formula  symmetry  system  theory  remark  result
gaseous SbCl2(OiPr)  -  name: dichloro(isopropoxo)antimony  r2SCAN-D4//ωB97X-D3(BJ)  not checked against measurements  vertical IE 9.81 eV; EA_adiab 1.54 eV; first VDE of the corresponding monoanion 3.18 eV
Al-substituting Ta at the [001] symmetric tilt Σ5 (310) grain boundary in CsCl-type IrAl  -  0.85 nm² per solute atom  r²SCAN  not checked against measurements  Δ(2γ_int) per solute atom in the Rice-Wang model, solute at its most stable site on either fracture surface (negative = embrittling) 0.00 eV; solute-induced change in work of separation, with the solute at its most stable site on either fracture surface 0.00 J/m2; surface segregation energy from a substitutional site in bulk IrAl, solute at its most stable site on either fracture surface (negative if bound) -1.69 eV
amorphous Ga-Zn oxide (Ga:Zn = 1:5)  -  O atom (bonded to 4 Zn; 3.92 Å from the defect) at interstitial H (charge -1; as a hydroxyl; nearest metals Zn at 2.5 Å, Zn at 2.5 Å, Zn at 3.3 Å, Zn at 3.4 Å and Zn at 3.6 Å)  r²SCAN  not checked against measurements; a learned potential made the glass; it may ionize in a larger cell; metals trap two of the electrons, and in HSE06 such forms are almost never as stable as charge +1; without the cell's charged background, about 0.2 eV higher per unit of positive charge; with the core hole its sign may differ  initial-state contribution to the O 1s binding energy shift from the average over O atoms in the defect-free film -0.09 eV; initial-state O 1s core-level binding energy shift relative to the same atom in the defect-free structure 0.17 eV
C diffusion along the coincidence interface of Rh(111) with bcc Ta(110)  -  CSL-type match of 6:5 surface cells, in-plane rotation 19.5°, Ta strain -0.4% and -2.4%  RPBE  the same calculation in r2SCAN missed its lab check; an idealized interface; the defect probably lies lower away from the interface  energy of interstitial C above the most favourable C configuration there 0.00 eV
w-Zn0.67Mg0.33O with 4.17% Si and 4.17% compensating vacancies on the cation sublattice  -  σ = 0, Zn28Mg16Si2O48 SQS (one configuration), homogeneous P reversal, wurtzite → h-BN-like → inverted wurtzite  LDA  the same calculation in r2SCAN+rVV10 missed its lab check; real films switch at far lower fields  intrinsic coercive field from max. dE/dP along the path, forward switching 11.7 MV/cm; intrinsic switching field from the maximum slope of the energy path, backward 10.6 MV/cm
bare MgO(100) surface  -  ordered monolayer of the carboxylic acid C7H6O2 (R-COOH → RCOO* + H*, R = phenyl, H* on a surface anion), molecules packed at 4.55 per nm², 2 to a cell  rev-vdW-DF2  this kind of calculation missed its lab check  molecular layer thickness, taken as the vertical distance from the uncoated surface's top atom to the layer's top atom, H not counted 6.9 angstrom
extra H atom at an interstitial site near the amorphous Y2O3/amorphous SiO2 interface  -  site in a-SiO2 at 3.9 Å from interface no. 1, bound to 1 O in the +1 state and to 1 Si in the -1 state  HSE06  one site in one model; this method missed its lab check  A_iso(1H) of the atom with the highest spin population, q = 0 1455.2 MHz
pristine Ir(111) slab  -  gain peak (mostly the umbrella of CH3 bonded to Si) in the infrared difference spectrum (after less before, reacting groups only, field normal to the surface, 20 cm-1 line width) of the step SiHMe3 → SiMe3* + H*, computational cell 1.0 nm² in area  r2SCAN+rVV10  such values missed their lab check in r2SCAN+rVV10; the product may have lower forms  harmonic normal-mode frequency 1257 cm⁻¹
first intermediate in the aqueous cleavage of the Si-Si bond of SiH(OSiH3)(SiH3)-SiH3 (a cluster model of silicon's native oxide) by water (helped by NH3)  -  3 further explicit waters, etchant at 1 mol/L, associative path; at this point: adduct  ωB97M-V/SMD//B3LYP-D4  -  Wiberg bond index of the Si–Si bond to the leaving group 0.95; IAO-derived charge of the silicon center 0.70 e; IAO partial charge of the leaving silicon atom 0.33 e
ZrB2  P6/mmm  interstitial In  PBEsol on r2SCAN geometries  not checked against measurements; may not be converged with the cell's size; it pushes an atom of B off its site  dissolution energy of In, referenced to bulk In 11.46 eV
Y-substituted polar orthorhombic Hf0.25Zr0.75O2 with Y on 6.25% of cation sites and 1.56% of the O sites vacant to compensate it  -  no applied stress, one quasirandom Zr23Hf7Y2O63 supercell, single-domain homogeneous reversal, Pbcm-mediated, O crossing from one side of the cation planes to the other  PBEsol  the same calculation in r2SCAN+rVV10 missed its lab check; real films switch at far lower fields  intrinsic coercive field from max. dE/dP along the path, forward switching 16.8 MV/cm; intrinsic switching field from the maximum slope of the energy path, backward 15.8 MV/cm
interstitial O near the interface of monoclinic HfO2(001) on amorphous SiO2  -  6.3 Å into the monoclinic HfO2 from interface 1, bonded to 3 Hf + 1 O at charge +2, bonded to 3 Hf at charge -2  HSE06  one site in one model; a metastable level; this method missed its lab check; includes rebonding  mass-weighted atomic displacement on charge capture or emission, ΔQ (+1/0) 6.0 amu^½ Å
oxygen vacancy near the a-HfO2/a-InGaZn4O7 interface  -  a-InGaZn4O7 side of interface 1, d = 1.8 Å  HISS  one site in one model; one charge is only metastable; the glass itself may hold the carrier; a lower structure may be missing; the same calculation in HSE06 missed its lab check  (+2/0) charge transition level above the VBM of amorphous InGaZn4O7 3.80 eV
amorphous Ga-Zn-O with Ga:Zn = 1:2  -  Zn atom (bonded to 3 O; to 4 O without the defect; 1.61 Å from the defect) at an O vacancy (charge 0; the missing O was bonded to 1 Ga and 3 Zn; nearest metals Zn at 1.6 Å, Zn at 1.7 Å, Ga at 1.8 Å, Zn at 2.3 Å and Zn at 3.5 Å)  HSE06 on r2SCAN geometries  such values missed their lab check; a learned potential made the glass; the sign means little, as η is near 1  C_Q (e²qQ/h) of ⁶⁷Zn 16.9 MHz
wurtzite GaN  -  Be_{Ga}-Si_{Ga} complex, charge 0, atom: N with 1 Si at 1.75 Å, 2 Ga at 1.98 Å and 1 Be at 2.02 Å, 1.8 Å from the defect  HSE06 ΔSCF on r2SCAN geometries  such values missed their lab check  N 1s core-level shift relative to the perfect crystal 0.00 eV
Sc-substituted polar orthorhombic HfO2 with Sc on 12.5% of cation sites and 3.12% of the O sites vacant to compensate it  -  uniform switching with polar-spacer interchange, (001) film, ε_biax = 0%, one quasirandom Hf28Sc4O62 cell  LDA  not checked against measurements  energy barrier to polarisation reversal, ΔEb 61.0 meV per formula unit; ΔE(reversed − initial), same dopant site occupancy 32.8 meV per formula unit; spontaneous polarization Ps (half the switched charge along c) 47.3 μC/cm2
reaction 1/2 [Cu(iPr-amd)]2(g) + 3 AlH3(N(CH3)3)(g) → CuAl2(s) + AlH2(iPr-amd)(g) + 3 N(CH3)3(g) + 7/2 H2(g)  -  iPr-amd: N,N'-diisopropylacetamidinate  optB88-vdW//rev-vdW-DF2  this method missed its lab check, putting depositions too far uphill  reaction Gibbs energy at 200 °C with all gaseous species at partial pressures of 1 bar -3.75 eV; reaction Gibbs energy at 300 °C with all gaseous species at partial pressures of 1 bar -4.25 eV; reaction Gibbs energy at 400 °C with all gaseous species at partial pressures of 1 bar -4.77 eV
Ni(CH2CHCH2)2(ads) → Ni(CH2CHCH2)(CH2CHCH)(ads) + H(ads) on Ni-terminated δ-Ni2Si(100) (axes b < a < c), Cl-precovered at 5.7 nm⁻²  -  slab area 1.05 × 10⁻¹⁴ cm² per cell  harmonic transition-state theory on RPBE//rev-vdW-DF2  may be too fast, as any rise to the separated fragments isn't counted  base-10 logarithm of the reaction probability per incident gas molecule at 300 °C, if not blocked by the layer -21.0
the aqueous conversion of [Ca(C2H5O7P2)(H2O)6]⁻ (distorted capped trigonal prismatic, singlet, ligand bound by 1 phosphoryl O, protonated at alcohol O and phosphoryl O) to [Ca(C2H5O7P2)(H2O)4]⁻ (octahedral, singlet, ligand bound by 2 phosphoryl O, protonated at alcohol O and phosphoryl O)  -  balanced by liquid water; ligand, in any protonation state: 1-hydroxyethane-1,1-diphosphonate  ωB97M-V/SMD//B3LYP-D4 with no outer waters  not checked against measurements  Gibbs energy change under standard-state conditions at 25 °C -21.8 kJ mol⁻¹
C  Fd-3m  vacancy of C next to interstitial H, net spin 2 μB at charge -1 and 1 μB at charge -2  r²SCAN  this method missed its lab check  charge-state transition level (2-/1-) referenced to the VBM 3.88 eV; charge-state transition level (2-/1-) under the CBM 0.48 eV
amorphous HfO2 between TaN(001) electrodes with 4.8 more O per nm²  -  added O atom (bonded to 1 Hf at 2.07 Å and 4 Ta at 2.16 to 2.64 Å; 0.9 Å outside the electrode's outer plane) at O on N's site (0.9 Å outside the electrode's outer plane) in a stack  r²SCAN  one small model of the interface; the stack has a lower, rebuilt form  Bader partial charge q of oxygen (ground state) -1.33 e
La-substituted rutile TiO2 (16-f.u. supercell, 2 La_Ti, 1 oxygen vacancy)  -  stress-free P1 cell, most stable atomic arrangement found, axes from the ideal rutile unit cell (a ≤ b)  PBEsol  not checked against measurements; the rutile cell is partly reconstructed; the rutile cell can't hold a distortion that may lower it; undoped rutile TiO2 comes out much too soft; includes local shifts around the defects  average Ti polar off-centering along a 0.013 angstrom; polar displacement parallel to b averaged over titanium sites 0.027 angstrom
otherwise H-terminated Si(001)-(2×1) with nonrebonded SB steps  -  reaction Ga(CH3)3(g) → Ga(CH3)2* + CH3* (dissociative adsorption) at two neighbouring atoms of a step's edge (bare Si and bare Si), slab model with a 4.73 nm² lateral cell  rev-vdW-DF2//r2SCAN+rVV10  not checked against measurements; its electronic state is in doubt  precursor-state adsorption energy before reaction (negative = bound) -0.44 eV
HfO2  Pca21  La on Hf's site next to Ta on Hf's site, charge +1, spin 1/2, about C1 symmetry, nucleus: La with 8 O at 2.29 to 2.91 Å, part of the defect, 2.31 Å from the atom with the most spin  DD-PBE0 on HSE06 geometries  a lower, rearranged state exists; the electron may be partly the host's own  net unpaired spin inside the atomic Voronoi polyhedron 0.032 electrons
F/GaAs(110) with 11.8 F atoms nm⁻² adsorbed on the originally clean surface  -  reaction 1/2 F2(g) → F(surface), periodic surface cell, 1.35 nm² in area  RPBE//r2SCAN+rVV10  r2SCAN+rVV10 missed its lab check on metals; a rebuilt layer, which a real surface needn't reach  cumulative average reaction energy up to this coverage, starting from zero -3.04 eV; avg. reaction energy, initial coverage 8.9 nm⁻², final coverage as stated -2.97 eV
the reaction Mo(CO)6* → Mo(CO)5* + CO* on Mo/Si-terminated tetragonal MoSi2(110)  -  -  harmonic transition-state theory on r2SCAN+rVV10//rev-vdW-DF2  the same calculation in rev-vdW-DF2 missed its lab check on barriers; DFT didn't follow the whole path; the saddle is mainly another motion than the bond's breaking  lg(k_fwd/s⁻¹) at 200 °C 8.8; lg(k_fwd/s⁻¹) at 300 °C 9.4; lg(k_fwd/s⁻¹) at 400 °C 9.9; reactive sticking coefficient at 300 °C (log10) 0.0
phosphosilicate glass with one P to eight Si (modelled as Si32P4O74)  -  reaction Si-O + H2S → Si-SH + H-O of one molecule with one Si-O bond, at one 1.62 Å bond picked as typical, with the attacked Si bonded to 4 O, and the leaving O to 2 Si at an angle of 141° to the bond, at the transition state  r2SCAN+rVV10  the glass is a bond-switching model; other bonds change too  attacked-Si Bader charge 3.21 e; atoms-in-molecules (AIM) net charge of the leaving oxygen -1.49 e; Bader charge on the S atom of the molecule -0.45 e; transferred-H Bader charge 0.46 e
α-Al2O3  R-3c, rhombohedral  Ga_{Al}-Y_{Al} complex, charge -1, spin 1/2, about C1 symmetry, nucleus: O with 3 Al at 1.83 to 1.97 Å and 1 Ga at 1.88 Å, 1.88 Å from the atom with the most spin  DD-PBE0 on HSE06 geometries  this charge is never the stable one  ¹⁷O Fermi contact term -57.3 MHz; anisotropic ¹⁷O hyperfine coupling constant b (A∥ = a + 2b) -5.77 MHz; e²qQ/h for ¹⁷O 2.39 MHz; net unpaired spin inside the atomic Voronoi polyhedron 0.034 electrons
Br abstraction from adsorbed Al(N(CH3)2)2Br, yielding Al(N(CH3)2)2* + Br*, on the Al-terminated (110) surface of D023 ZrAl3  -  -  rev-vdW-DF2  this method missed its lab check  activation energy (Ea) relative to the adsorbed reactant state 0.18 eV; transition-state energy relative to the gas-phase reactant -2.86 eV
amorphous In-Zn oxide (In:Zn = 1:2)  -  Zn atom (neighbours O at 1.97, 1.98, 1.98 and 2.01 Å; nearest metal Zn at 2.90 Å; 3.42 Å from the defect) at interstitial H (charge +1; as a hydroxyl; nearest metals Zn at 2.3 Å, In at 2.5 Å, In at 2.6 Å, In at 2.8 Å and In at 2.9 Å)  r2SCAN ΔSCF  not checked against measurements; a learned potential made the glass; without the cell's charged background, about 0.2 eV higher per unit of positive charge  EB(Zn 2p) − ⟨EB(Zn 2p, defect-free film)⟩ 0.09 eV
interstitial O near the Al2O3/Al0.25Ga0.75N(0001) interface  -  0.9 Å into the amorphous Al2O3 from interface 1, the Ga face, (0001), of Al0.25Ga0.75N against Al2O3, bonded to 3 Al at charge +1, bonded to 3 Al at charge -2  HSE06  one site in one model; a metastable level; the defect moves or rebonds away from this site; this method missed its lab check  ε(0/-1) − E_VBM, Al0.25Ga0.75N 2.04 eV; trap depth below the Al0.25Ga0.75N conduction band edge, 0/-1 transition 1.67 eV; (0/-1) charge transition level above the VBM of amorphous Al2O3 2.34 eV; Ec − E(0/-1), amorphous Al2O3 3.09 eV
cleavage of the Si–O bond by aqueous F⁻ in the Si(OSiH3)(OH)2-OSiH3 cluster model of SiO2  -  6 additional explicit water molecules, 1 M etchant, associative mechanism  LC-ωPBE-D3(BJ)/SMD//B3LYP-D4  this method missed its lab check  Gibbs free energy of association of the separated reactants into the reactant complex at 25 °C 8.0 kJ mol⁻¹; ΔG of TS1 for Si-F bond formation at 25 °C with respect to the separate reactants 34.2 kJ mol⁻¹; relative Gibbs energy of the intermediate adduct (25 °C, separated reactants taken as zero) 22.9 kJ mol⁻¹; free energy of the second transition state (Si–O bond breaking) relative to the isolated reactants at 25 °C 68.0 kJ mol⁻¹; relative Gibbs energy of the post-reaction complex (25 °C, separated reactants as zero) 25.0 kJ mol⁻¹